amorphous oxide of In and Zn in the atomic ratio 1:2, defect-free, quenched sample 6; r2SCAN ΔSCF (remark: such values missed their lab check; a learned potential made the glass); change in the mean binding-energy difference O 1s less In 3d (relative to crystalline In2O3) -0.05 eV; change in the mean binding-energy difference O 1s less Zn 2p (relative to crystalline ZnO) -0.50 eV
amorphous oxide of In and Ga in the atomic ratio 2:1, defect-free, quenched sample 5; r2SCAN ΔSCF (remark: such values missed their lab check; a learned potential made the glass); change in the mean binding-energy difference O 1s less In 3d (relative to crystalline In2O3) -0.01 eV; change in the mean binding-energy difference O 1s less Ga 2p (relative to crystalline β-Ga2O3) -0.43 eV
amorphous In-Zn oxide (In:Zn = 1:5), defect-free, quenched sample 5; r2SCAN ΔSCF (remark: such values missed their lab check; a learned potential made the glass); change in the mean binding-energy difference O 1s less In 3d (relative to crystalline In2O3) 0.03 eV; change in the mean binding-energy difference O 1s less Zn 2p (relative to crystalline ZnO) -0.42 eV
amorphous In-Ga oxide (In:Ga = 1:5), defect-free; r2SCAN ΔSCF (remark: such values missed their lab check; a learned potential made the glass); change in the mean binding-energy difference O 1s less In 3d (relative to crystalline In2O3, highest of 8 quenched samples) 0.42 eV; scatter (1σ) of the change in the mean binding-energy difference O 1s less In 3d (over 8 quenched samples) 0.1 eV
a-In–Ga–Zn–O with cation ratio In:Ga:Zn = 2:1:3, defect-free, quenched sample 6; LAK ΔSCF on r2SCAN geometries (remark: such values missed their lab check; a learned potential made the glass); change in the mean binding-energy difference O 1s less In 3d (relative to crystalline In2O3) 0.07 eV; change in the mean binding-energy difference O 1s less Ga 2p (relative to crystalline β-Ga2O3) -0.52 eV; change in the mean binding-energy difference O 1s less Zn 2p (relative to crystalline ZnO) -0.48 eV
amorphous oxide of In and Zn in the atomic ratio 1:3, defect-free, quenched sample 7; LAK ΔSCF on r2SCAN geometries (remark: such values missed their lab check; a learned potential made the glass); change in the mean binding-energy difference O 1s less In 3d (relative to crystalline In2O3) -0.03 eV; change in the mean binding-energy difference O 1s less Zn 2p (relative to crystalline ZnO) -0.50 eV